Computed values

Compound & Space group & System & Functional & Remark & Calculated band gap [eV] \\
\hline
Cl$_6$In$_2$KY & No. 146 & R3 order with 70% unlike pairs & r2SCAN & doubtful: a label or description may not fit the structure that was computed & 3.62 \\
Co$_4$Ge$_4$Hf$_3$ & No. 71 & - & r2SCAN & - & 0.00 \\